DFT results

gaseous RuCl (name: ruthenium monochloride) was studied in binary-encounter-Bethe (BEB) theory on Hartree-Fock orbitals with an ωB97M-V threshold (remark: not checked against measurements; its ionization threshold is unsure; Hartree-Fock's electronic state may differ from DFT's), where its total ionization cross section at an incident electron energy of 70 eV equals 9.69 Å², its total ionization cross section at an incident electron energy of 100 eV equals 9.33 Å², its total ionization cross section at an incident electron energy of 200 eV equals 7.38 Å², its total ionization cross section at an incident electron energy of 500 eV equals 4.35 Å² and its total ionization cross section at an incident electron energy of 1000 eV equals 2.64 Å².

Within binary-encounter-Bethe (BEB) theory on Hartree-Fock orbitals with an ωB97M-V threshold, gaseous Al(OiPr) (name: isopropoxoaluminium) (remark: not checked against measurements) is found to have a total ionization cross section at an incident electron energy of 70 eV of 12.4 Å², a total ionization cross section at an incident electron energy of 100 eV of 12.0 Å², a total ionization cross section at an incident electron energy of 200 eV of 9.43 Å², a total ionization cross section at an incident electron energy of 500 eV of 5.50 Å² and a total ionization cross section at an incident electron energy of 1000 eV of 3.33 Å².

Within binary-encounter-Bethe (BEB) theory on Hartree-Fock orbitals with an ωB97M-V threshold, gaseous Mg(OH)(OMe) (name: hydroxo(methoxo)magnesium) (remark: not checked against measurements) is found to have a total ionization cross section at an incident electron energy of 70 eV of 9.06 Å², a total ionization cross section at an incident electron energy of 100 eV of 8.96 Å², a total ionization cross section at an incident electron energy of 200 eV of 7.31 Å², a total ionization cross section at an incident electron energy of 500 eV of 4.39 Å² and a total ionization cross section at an incident electron energy of 1000 eV of 2.68 Å².

gaseous PhEt (name: ethylbenzene) was studied in binary-encounter-Bethe (BEB) theory on Hartree-Fock orbitals with an ωB97M-V threshold (remark: not checked against measurements), where its total ionization cross section at an incident electron energy of 70 eV equals 17.9 Å², its total ionization cross section at an incident electron energy of 100 eV equals 17.4 Å², its total ionization cross section at an incident electron energy of 200 eV equals 13.8 Å², its total ionization cross section at an incident electron energy of 500 eV equals 8.07 Å² and its total ionization cross section at an incident electron energy of 1000 eV equals 4.89 Å².

Within binary-encounter-Bethe (BEB) theory on Hartree-Fock orbitals with an ωB97M-V threshold, gaseous NbCl4 (name: niobium tetrachloride) (remark: not checked against measurements; Hartree-Fock's electronic state may differ from DFT's) is found to have a total ionization cross section at an incident electron energy of 70 eV of 15.5 Å², a total ionization cross section at an incident electron energy of 100 eV of 15.0 Å², a total ionization cross section at an incident electron energy of 200 eV of 11.8 Å², a total ionization cross section at an incident electron energy of 500 eV of 6.87 Å² and a total ionization cross section at an incident electron energy of 1000 eV of 4.15 Å².

gaseous GaH3(py) (name: trihydrido(pyridine)gallium) was studied in binary-encounter-Bethe (BEB) theory on Hartree-Fock orbitals with an ωB97M-V threshold (remark: not checked against measurements), where its total ionization cross section at an incident electron energy of 70 eV equals 15.5 Å², its total ionization cross section at an incident electron energy of 100 eV equals 15.2 Å², its total ionization cross section at an incident electron energy of 200 eV equals 12.2 Å², its total ionization cross section at an incident electron energy of 500 eV equals 7.40 Å² and its total ionization cross section at an incident electron energy of 1000 eV equals 4.59 Å².

gaseous SiH(NSi2H6) (name: (disilylamido)hydridosilicon) was studied in binary-encounter-Bethe (BEB) theory on Hartree-Fock orbitals with an ωB97M-V threshold (remark: not checked against measurements), where its total ionization cross section at an incident electron energy of 70 eV equals 13.6 Å², its total ionization cross section at an incident electron energy of 100 eV equals 12.7 Å², its total ionization cross section at an incident electron energy of 200 eV equals 9.55 Å², its total ionization cross section at an incident electron energy of 500 eV equals 5.36 Å² and its total ionization cross section at an incident electron energy of 1000 eV equals 3.18 Å².

Within binary-encounter-Bethe (BEB) theory on Hartree-Fock orbitals with an ωB97M-V threshold, gaseous SiCl(NMe2)3 (name: chlorotris(dimethylamino)silane) (remark: not checked against measurements) is found to have a total ionization cross section at an incident electron energy of 70 eV of 28.8 Å², a total ionization cross section at an incident electron energy of 100 eV of 28.2 Å², a total ionization cross section at an incident electron energy of 200 eV of 22.4 Å², a total ionization cross section at an incident electron energy of 500 eV of 13.1 Å² and a total ionization cross section at an incident electron energy of 1000 eV of 7.92 Å².

Within binary-encounter-Bethe (BEB) theory on Hartree-Fock orbitals with an ωB97M-V threshold, gaseous N2H (name: diazenyl radical) (remark: not checked against measurements) is found to have a total ionization cross section at an incident electron energy of 70 eV of 3.36 Å², a total ionization cross section at an incident electron energy of 100 eV of 3.42 Å², a total ionization cross section at an incident electron energy of 200 eV of 2.89 Å², a total ionization cross section at an incident electron energy of 500 eV of 1.77 Å² and a total ionization cross section at an incident electron energy of 1000 eV of 1.10 Å².

gaseous Nb(O)H2 (name: dihydridooxoniobium) was studied in binary-encounter-Bethe (BEB) theory on Hartree-Fock orbitals with an ωB97M-V threshold (remark: not checked against measurements; Hartree-Fock's electronic state may differ from DFT's), where its total ionization cross section at an incident electron energy of 70 eV equals 6.97 Å², its total ionization cross section at an incident electron energy of 100 eV equals 6.80 Å², its total ionization cross section at an incident electron energy of 200 eV equals 5.48 Å², its total ionization cross section at an incident electron energy of 500 eV equals 3.28 Å² and its total ionization cross section at an incident electron energy of 1000 eV equals 2.00 Å².

Within binary-encounter-Bethe (BEB) theory on Hartree-Fock orbitals with an ωB97M-V threshold, gaseous GeMe3(SiMe3) (name: trimethyl(trimethylsilyl)germane) (remark: not checked against measurements) is found to have a total ionization cross section at an incident electron energy of 70 eV of 24.5 Å², a total ionization cross section at an incident electron energy of 100 eV of 23.4 Å², a total ionization cross section at an incident electron energy of 200 eV of 18.1 Å², a total ionization cross section at an incident electron energy of 500 eV of 10.3 Å² and a total ionization cross section at an incident electron energy of 1000 eV of 6.21 Å².

gaseous SeMe2 (name: dimethylselenium) was studied in binary-encounter-Bethe (BEB) theory on Hartree-Fock orbitals with an ωB97M-V threshold (remark: not checked against measurements), where its total ionization cross section at an incident electron energy of 70 eV equals 10.4 Å², its total ionization cross section at an incident electron energy of 100 eV equals 9.84 Å², its total ionization cross section at an incident electron energy of 200 eV equals 7.48 Å², its total ionization cross section at an incident electron energy of 500 eV equals 4.24 Å² and its total ionization cross section at an incident electron energy of 1000 eV equals 2.54 Å².

Within binary-encounter-Bethe (BEB) theory on Hartree-Fock orbitals with an ωB97M-V threshold, gaseous HNiPr2 (name: diisopropylamine) (remark: not checked against measurements) is found to have a total ionization cross section at an incident electron energy of 70 eV of 18.4 Å², a total ionization cross section at an incident electron energy of 100 eV of 18.0 Å², a total ionization cross section at an incident electron energy of 200 eV of 14.3 Å², a total ionization cross section at an incident electron energy of 500 eV of 8.40 Å² and a total ionization cross section at an incident electron energy of 1000 eV of 5.09 Å².

gaseous ZnEt2(OH2) (name: aquadiethylzinc) was studied in binary-encounter-Bethe (BEB) theory on Hartree-Fock orbitals with an ωB97M-V threshold (remark: not checked against measurements), where its total ionization cross section at an incident electron energy of 70 eV equals 16.7 Å², its total ionization cross section at an incident electron energy of 100 eV equals 16.4 Å², its total ionization cross section at an incident electron energy of 200 eV equals 13.4 Å², its total ionization cross section at an incident electron energy of 500 eV equals 8.22 Å² and its total ionization cross section at an incident electron energy of 1000 eV equals 5.12 Å².

Within binary-encounter-Bethe (BEB) theory on Hartree-Fock orbitals with an ωB97M-V threshold, gaseous In(NH2) (name: amidoindium) (remark: not checked against measurements) is found to have a total ionization cross section at an incident electron energy of 70 eV of 7.11 Å², a total ionization cross section at an incident electron energy of 100 eV of 6.91 Å², a total ionization cross section at an incident electron energy of 200 eV of 5.62 Å², a total ionization cross section at an incident electron energy of 500 eV of 3.45 Å² and a total ionization cross section at an incident electron energy of 1000 eV of 2.14 Å².

Within binary-encounter-Bethe (BEB) theory on Hartree-Fock orbitals with an ωB97M-V threshold, gaseous In(NCO) (name: (isocyanato)indium) (remark: not checked against measurements) is found to have a total ionization cross section at an incident electron energy of 70 eV of 8.13 Å², a total ionization cross section at an incident electron energy of 100 eV of 8.17 Å², a total ionization cross section at an incident electron energy of 200 eV of 6.92 Å², a total ionization cross section at an incident electron energy of 500 eV of 4.35 Å² and a total ionization cross section at an incident electron energy of 1000 eV of 2.72 Å².

gaseous IrH(CO)2 (name: dicarbonylhydridoiridium) was studied in binary-encounter-Bethe (BEB) theory on Hartree-Fock orbitals with an ωB97M-V threshold (remark: not checked against measurements; Hartree-Fock's electronic state may differ from DFT's), where its total ionization cross section at an incident electron energy of 70 eV equals 11.7 Å², its total ionization cross section at an incident electron energy of 100 eV equals 11.7 Å², its total ionization cross section at an incident electron energy of 200 eV equals 9.71 Å², its total ionization cross section at an incident electron energy of 500 eV equals 5.94 Å² and its total ionization cross section at an incident electron energy of 1000 eV equals 3.66 Å².

gaseous GaFBr (name: bromofluorogallium) was studied in binary-encounter-Bethe (BEB) theory on Hartree-Fock orbitals with an ωB97M-V threshold (remark: not checked against measurements), where its total ionization cross section at an incident electron energy of 70 eV equals 7.42 Å², its total ionization cross section at an incident electron energy of 100 eV equals 7.28 Å², its total ionization cross section at an incident electron energy of 200 eV equals 5.99 Å², its total ionization cross section at an incident electron energy of 500 eV equals 3.75 Å² and its total ionization cross section at an incident electron energy of 1000 eV equals 2.37 Å².

gaseous Si(vinyl)Cl (name: chloro(vinyl)silicon) was studied in binary-encounter-Bethe (BEB) theory on Hartree-Fock orbitals with an ωB97M-V threshold (remark: not checked against measurements), where its total ionization cross section at an incident electron energy of 70 eV equals 11.3 Å², its total ionization cross section at an incident electron energy of 100 eV equals 10.7 Å², its total ionization cross section at an incident electron energy of 200 eV equals 8.18 Å², its total ionization cross section at an incident electron energy of 500 eV equals 4.65 Å² and its total ionization cross section at an incident electron energy of 1000 eV equals 2.78 Å².

gaseous SiHF (name: fluorosilylene) was studied in binary-encounter-Bethe (BEB) theory on Hartree-Fock orbitals with an ωB97M-V threshold (remark: not checked against measurements), where its total ionization cross section at an incident electron energy of 70 eV equals 4.53 Å², its total ionization cross section at an incident electron energy of 100 eV equals 4.39 Å², its total ionization cross section at an incident electron energy of 200 eV equals 3.51 Å², its total ionization cross section at an incident electron energy of 500 eV equals 2.10 Å² and its total ionization cross section at an incident electron energy of 1000 eV equals 1.28 Å².

gaseous GeI2 (name: diiodogermylene) was studied in binary-encounter-Bethe (BEB) theory on Hartree-Fock orbitals with an ωB97M-V threshold (remark: not checked against measurements), where its total ionization cross section at an incident electron energy of 70 eV equals 14.0 Å², its total ionization cross section at an incident electron energy of 100 eV equals 12.6 Å², its total ionization cross section at an incident electron energy of 200 eV equals 9.00 Å², its total ionization cross section at an incident electron energy of 500 eV equals 4.86 Å² and its total ionization cross section at an incident electron energy of 1000 eV equals 2.85 Å².

Within binary-encounter-Bethe (BEB) theory on Hartree-Fock orbitals with an ωB97M-V threshold, gaseous GeMeEt (name: ethyl(methyl)germanium) (remark: not checked against measurements) is found to have a total ionization cross section at an incident electron energy of 70 eV of 12.6 Å², a total ionization cross section at an incident electron energy of 100 eV of 11.9 Å², a total ionization cross section at an incident electron energy of 200 eV of 9.10 Å², a total ionization cross section at an incident electron energy of 500 eV of 5.18 Å² and a total ionization cross section at an incident electron energy of 1000 eV of 3.10 Å².

Within binary-encounter-Bethe (BEB) theory on Hartree-Fock orbitals with an ωB97M-V threshold, gaseous AlMe2(OH) (name: hydroxodimethylaluminium) (remark: not checked against measurements) is found to have a total ionization cross section at an incident electron energy of 70 eV of 10.5 Å², a total ionization cross section at an incident electron energy of 100 eV of 10.2 Å², a total ionization cross section at an incident electron energy of 200 eV of 8.09 Å², a total ionization cross section at an incident electron energy of 500 eV of 4.73 Å² and a total ionization cross section at an incident electron energy of 1000 eV of 2.87 Å².

gaseous AuCl(PH3) (name: chloro(phosphine)gold) was studied in binary-encounter-Bethe (BEB) theory on Hartree-Fock orbitals with an ωB97M-V threshold (remark: not checked against measurements; Hartree-Fock's electronic state may differ from DFT's), where its total ionization cross section at an incident electron energy of 70 eV equals 13.6 Å², its total ionization cross section at an incident electron energy of 100 eV equals 13.1 Å², its total ionization cross section at an incident electron energy of 200 eV equals 10.4 Å², its total ionization cross section at an incident electron energy of 500 eV equals 6.08 Å² and its total ionization cross section at an incident electron energy of 1000 eV equals 3.68 Å².

Within binary-encounter-Bethe (BEB) theory on Hartree-Fock orbitals with an ωB97M-V threshold, gaseous SbEtCl2 (name: dichloro(ethyl)antimony) (remark: not checked against measurements) is found to have a total ionization cross section at an incident electron energy of 70 eV of 15.7 Å², a total ionization cross section at an incident electron energy of 100 eV of 15.0 Å², a total ionization cross section at an incident electron energy of 200 eV of 11.5 Å², a total ionization cross section at an incident electron energy of 500 eV of 6.56 Å² and a total ionization cross section at an incident electron energy of 1000 eV of 3.93 Å².

Within binary-encounter-Bethe (BEB) theory on Hartree-Fock orbitals with an ωB97M-V threshold, gaseous RhF(NH2) (name: amidofluororhodium) (remark: not checked against measurements; its ionization threshold is unsure; Hartree-Fock's electronic state may differ from DFT's; a ground state's spin is unsure) is found to have a total ionization cross section at an incident electron energy of 70 eV of 7.90 Å², a total ionization cross section at an incident electron energy of 100 eV of 8.09 Å², a total ionization cross section at an incident electron energy of 200 eV of 6.99 Å², a total ionization cross section at an incident electron energy of 500 eV of 4.42 Å² and a total ionization cross section at an incident electron energy of 1000 eV of 2.76 Å².

gaseous Ge(OH)(OiPr) (name: hydroxo(isopropoxo)germanium) was studied in binary-encounter-Bethe (BEB) theory on Hartree-Fock orbitals with an ωB97M-V threshold (remark: not checked against measurements), where its total ionization cross section at an incident electron energy of 70 eV equals 13.8 Å², its total ionization cross section at an incident electron energy of 100 eV equals 13.7 Å², its total ionization cross section at an incident electron energy of 200 eV equals 11.1 Å², its total ionization cross section at an incident electron energy of 500 eV equals 6.61 Å² and its total ionization cross section at an incident electron energy of 1000 eV equals 4.03 Å².

Within binary-encounter-Bethe (BEB) theory on Hartree-Fock orbitals with an ωB97M-V threshold, gaseous Ni(CO)3 (name: tricarbonylnickel) (remark: not checked against measurements; its ionization threshold is unsure; Hartree-Fock's electronic state may differ from DFT's) is found to have a total ionization cross section at an incident electron energy of 70 eV of 10.3 Å², a total ionization cross section at an incident electron energy of 100 eV of 10.9 Å², a total ionization cross section at an incident electron energy of 200 eV of 10.0 Å², a total ionization cross section at an incident electron energy of 500 eV of 6.73 Å² and a total ionization cross section at an incident electron energy of 1000 eV of 4.34 Å².

Within binary-encounter-Bethe (BEB) theory on Hartree-Fock orbitals with an ωB97M-V threshold, gaseous Mo(CO)3 (name: tricarbonylmolybdenum) (remark: not checked against measurements; Hartree-Fock's electronic state may differ from DFT's) is found to have a total ionization cross section at an incident electron energy of 70 eV of 13.9 Å², a total ionization cross section at an incident electron energy of 100 eV of 13.9 Å², a total ionization cross section at an incident electron energy of 200 eV of 11.6 Å², a total ionization cross section at an incident electron energy of 500 eV of 7.08 Å² and a total ionization cross section at an incident electron energy of 1000 eV of 4.37 Å².

Within binary-encounter-Bethe (BEB) theory on Hartree-Fock orbitals with an ωB97M-V threshold, gaseous TiCl3(NHMe) (name: trichloro(methylamido)titanium) (remark: not checked against measurements; Hartree-Fock's electronic state may differ from DFT's) is found to have a total ionization cross section at an incident electron energy of 70 eV of 16.7 Å², a total ionization cross section at an incident electron energy of 100 eV of 16.3 Å², a total ionization cross section at an incident electron energy of 200 eV of 13.0 Å², a total ionization cross section at an incident electron energy of 500 eV of 7.61 Å² and a total ionization cross section at an incident electron energy of 1000 eV of 4.61 Å².

Within binary-encounter-Bethe (BEB) theory on Hartree-Fock orbitals with an ωB97M-V threshold, gaseous InH2(OiPr) (name: dihydrido(isopropoxo)indium) (remark: not checked against measurements) is found to have a total ionization cross section at an incident electron energy of 70 eV of 14.7 Å², a total ionization cross section at an incident electron energy of 100 eV of 14.5 Å², a total ionization cross section at an incident electron energy of 200 eV of 11.8 Å², a total ionization cross section at an incident electron energy of 500 eV of 7.14 Å² and a total ionization cross section at an incident electron energy of 1000 eV of 4.39 Å².

Within binary-encounter-Bethe (BEB) theory on Hartree-Fock orbitals with an ωB97M-V threshold, gaseous AlMe3(OH2) (name: aquatrimethylaluminium) (remark: not checked against measurements) is found to have a total ionization cross section at an incident electron energy of 70 eV of 14.8 Å², a total ionization cross section at an incident electron energy of 100 eV of 14.2 Å², a total ionization cross section at an incident electron energy of 200 eV of 11.1 Å², a total ionization cross section at an incident electron energy of 500 eV of 6.42 Å² and a total ionization cross section at an incident electron energy of 1000 eV of 3.87 Å².